Simulation summary

| Compound | Case | Method | Remark | Assigned motion's contribution to the vibrational band [%] |
|---|---|---|---|---|
| one-third dissociated H2S monolayer on zinc-blende ZnS(110) (one molecule per surface Zn, fragments SH and H) | band of the rock of SH2 bonded to Zn (mixed with the wag of SH2 bonded to Zn; 2 modes per cell) at the reacting site after the step S-H* + SiMe3(NMe2) → S-SiMe3* + HNMe2, lateral cell size 1.2 nm² | r2SCAN+rVV10 | the product may have lower forms | 63 |
| β-Si3N4(0001) functionalized with NH2 at 6.0/nm² and NH at 6.0/nm² | band of the rock of NH2 bonded to N (mixed with the bend of NH bonded to Mo and N; wag of NH2 bonded to two Si; one mode per cell) at the reacting site after the step N-MoF5* + N2H4 → N-MoF4(NHNH2)* + HF (earlier: MoF6 binds at N-H and loses F as HF; one surface proton had also moved), lateral cell size 1.5 nm² | r2SCAN+rVV10 | the product may have lower forms | 38 |
| Si(001)-(2×1) slab with the remaining surface sites passivated by hydrogen | band of the rock of GeH2 bonded to two Ge (mixed with the rock of GeH3 bonded to Ge; one mode per cell) at the reacting site after the step Ge2H6(g) → Ge2H5* + H* (at the two atoms of one dimer (bare Ge and bare Ge)), lateral cell size 2.4 nm² | r2SCAN+rVV10 | the product may have lower forms | 76 |
| (101) surface of α-cristobalite SiO2 with 4.9 Q³ silanols/nm² | band of the torsion of OH bonded to Si (mixed with the bend of SeH bonded to Hf; one mode per cell) at the reacting site after the step O-HfCl3* + H2Se → O-HfCl2(SeH)* + HCl (earlier: HfCl4 binds at O-H and loses Cl as HCl), lateral cell size 1.6 nm² | r2SCAN+rVV10 | the product may have lower forms; less sure, as it couples to atoms that were held | 72 |
| hydroxylated monoclinic HfO2(001), with 7.6 bridging OH per nm² | band of the bend of OH bonded to two Hf and Mo (the higher in wavenumber of 2 such; one mode per cell) at the reacting site before the step O-H* + O-MoO2Cl* → (O)2MoO2* + HCl (earlier: MoO2Cl2 binds at O-H and loses Cl as HCl), 1.1 nm² cell | r2SCAN+rVV10 | - | 78 |
| clean Al(111) surface | band of the skeletal bend at C bonded to three C and Ru (mixed with the rock of CH3 bonded to C; the higher in wavenumber of 2 such; one mode per cell) at the reacting site after the step Ru(dmbd)(CO)3 → Ru(dmbd)(CO)2* + CO* (dmbd = 2,3-dimethylbutadiene), lateral cell size 1.1 nm² | r2SCAN+rVV10 | the product may have lower forms | 57 |
| bare α-Al2O3(0001) | band of the symmetric N-C stretch of CH3 bonded to N (mixed with the rock of CH3 bonded to N; one mode per cell) at the reacting site after the step SiMe3(NMe2) → SiMe3* + NMe2*, 1.4 nm² cell | r2SCAN+rVV10 | other bonds also changed, which the equation doesn't show; the product may have lower forms | 70 |
| clean Rh(111) surface | band of the wag of CH2 bonded to C and Rh (mixed with the rock of CH3 bonded to C; one mode per cell) at the reacting site after the step ZnEt2 → ZnEt* + Et*, lateral cell size 1.0 nm² | r2SCAN+rVV10 | the product may have lower forms | 51 |
| adsorbate-free GaAs(110) | band of the rock of CH3 bonded to Si (mixed with the antisymmetric Si-C stretch of CH3 bonded to Si; the 2nd highest in wavenumber of 3 such; 2 modes per cell) at the reacting site after the step SiMe3(NMe2) → SiMe3* + NMe2*, lateral cell size 1.4 nm² | r2SCAN+rVV10 | the product may have lower forms | 45 |
| bare Mo(110) | band of the bend of CH bonded to two C and two Mo (mixed with the bend of CH bonded to two C and Mo; C-C stretch of CH bonded to two C and Mo; the 4th highest in wavenumber of 7 such; 2 modes per cell) at the reacting site before the step C5H5* → C5H4* + H* (earlier: Cp is adsorbed alone), 1.1 nm² cell | r2SCAN+rVV10 | - | 51 |
| bare Ru(0001) | band of the rock of CH3 bonded to Si (mixed with the rock of CH3 bonded to Ru and Si; the lower in wavenumber of 2 such; one mode per cell) at the reacting site before the step SiMe3* → SiMe2* + Me* (earlier: SiMe3(NMe2) dissociates at its bond to NMe2), 1.0 nm² cell | r2SCAN+rVV10 | - | 50 |
| OH-terminated amorphous InGaZnO4 (6.9 OH nm⁻²) | band of the twist of CH2 bonded to C and N (mixed with the wag of CH2 bonded to C and N; the higher in wavenumber of 2 such; one mode per cell) at the reacting site before the step O-H* + O-SiH2(NEt2)* → (O)2SiH2* + HNEt2 (earlier: SiH2(NEt2)2 binds at O-H and loses NEt2 as HNEt2), lateral cell size 1.2 nm² | r2SCAN+rVV10 | one small patch, and a learned potential made the glass | 54 |